First-principles data

| Compound | Symmetry | System | Method | Ionization potential (IP) [eV] |
|---|---|---|---|---|
| AlBaSiH | P3m1 | (11-20) face | r2SCAN+rVV10 | 3.8 |